Calculated properties

DFT (LDA) gives ZrTiSn3Se10 [Cm] (remark: doubtful: it includes the strain energy of another functional's geometry) a formation energy referenced to the C2/m phases of Zr2Sn3Se10 and Ti2Sn3Se10 of 2.439 meV per atom.